First-principles data

Crystal	System	Theory	Remark	Result
a single Ag adatom at a close-packed step of Rh(100)	-	DFT (PBEsol)	-	energy at the step's foot relative to the terrace -0.309 eV
am-Ga2O3	O vacancy holding one H (charge 0; as H on metal; the missing O was bonded to 3 Ga; nearest metals Ga at 1.5 Å, Ga at 1.7 Å, Ga at 2.7 Å, Ga at 2.8 Å and Ga at 3.4 Å)	HSE06 on r2SCAN geometries	not checked against measurements; a learned potential made the glass; this form is never the stable one in HSE06	standard deviation of the whole ESR pattern from In, Ga and H hyperfine splittings 100.4 mT; standard deviation of the whole ESR pattern from In, Ga and H hyperfine splittings (without the nucleus that adds most) 9.1 mT; participation ratio of the spin (as a share of a cell of about 180 atoms) 0.030
aqueous-phase conversion of [Ge(OH)6]²⁻ to [Ge(C4H3O5)(OH)3]²⁻ with uptake of one C4H6O5 and release of 3 H2O	ligand, in any protonation state: L-malate	ωB97M-V/SMD//B3LYP-D4 with 12 explicit outer waters plus a DLPNO-CCSD(T) correction found without them	not checked against measurements, and ωB97M-V/SMD's mean absolute error on binding constants is 2.5 log units	log10 of the equilibrium constant at 25 °C 19.1
m-zirconia	Sr–N defect pair (Sr_Zr–N_O), charge -1, on the O site with 3 Zr at 2.05 to 2.16 Å, atom: Zr with 6 O at 1.97 to 2.42 Å and 1 N at 2.13 Å, 2.1 Å from the defect	HSE06 ΔSCF on r2SCAN geometries	such values missed their lab check, which had only other elements	core-level Zr 3d binding-energy shift (relative to the perfect crystal) -0.64 eV
monoclinic HfO2 with a fluorinated (001) face carrying bridging fluorine at an areal density of 7.6 nm⁻²	Si atom (bonded to 3 H and Si; 2.7 Å above the adsorbate-free surface's top heavy atom) of intact adsorbed Si2H6, areal coverage of 0.95 per square nanometer	r2SCAN ΔSCF on r2SCAN+rVV10 geometries	not checked against measurements; one of several forms of this termination; the surface is metastable, as it has a lower form	core-level Si 2p3/2 binding-energy shift (relative to Si bonded to 3 H and Si in gaseous Si2H6) -0.55 eV; initial-state part of the Si 2p3/2 shift (relative to Si bonded to 3 H and Si in gaseous Si2H6) 0.44 eV; final-state (screening) part of the Si 2p3/2 shift (relative to Si bonded to 3 H and Si in gaseous Si2H6) -0.99 eV
Si2Cl6* → 2 SiCl3* on Si-terminated NbSi2(10-12) with 3.9 nm⁻² of preadsorbed Si	in-plane cell area 1.53 nm²	harmonic transition-state theory on RPBE//rev-vdW-DF2	the search may have missed a lower arrangement of the layer; DFT didn't follow the whole path	log10 of the reaction probability per collision from the gas (300 °C) -15.1
Ru(10-10) with 1.1 O/nm² on the terrace	etch step *Ru + *O → RuO(g) (the Ru is an adatom, and takes O from the terrace), surface area of 0.92 nm² per cell	r2SCAN+rVV10	a structure isn't fully relaxed; its electronic state is in doubt; r2SCAN+rVV10's magnetism here may be an artefact	Bader charge of the reacting O atom at the transition state -0.95 e
elementary step CNH* → NH* + C* on NiAl(100) with Al termination	-	RPBE//rev-vdW-DF2	-	activation barrier from the adsorbed reactant 1.03 eV